First-principles data

With r²SCAN-D4//ωB97X-D3(BJ), we obtain for the reactant complex of the gas-phase insertion Pt(CH3)2(cod) + SiCl2 → Pt(SiCl2CH3)(CH3)(cod) (singlet; cod: 1,5-cyclooctadiene) (remark: not checked against measurements) an enthalpy relative to the separated reactants at 298 K of -67.1 kJ mol⁻¹.
With DFT-r2SCAN, we obtain for SiGe (F-43m) with Sb replacing 3.7% of the Ge atoms (8.7×10²⁰ cm⁻³) (ordered alloy, neutral dopants in a periodic supercell, undoped r2SCAN lattice parameters, without SOC) (remark: the same calculation in HSE06 missed its lab check) a computed bandgap shift of the undoped host with the same number of added electrons and a uniform compensating background of -0.010 eV, an electron optical mass in the jellium-doped pure host at equal carrier density of 0.376 m_0 and an unscreened plasma energy ħω_p of the undoped host at the same electron density in jellium of 1.78 eV.